Simulation summary

Compound, Symmetry, Method, Bulk modulus K [GPa], experimental value
alpha-Ti, P63/mmc, DFT-r2SCAN, 117, "bulk modulus 105 GPa (polycrystal, 298 K)"
LaIr5Al2, "I4/mmm, tetragonal", DFT-PBEsol, 217, -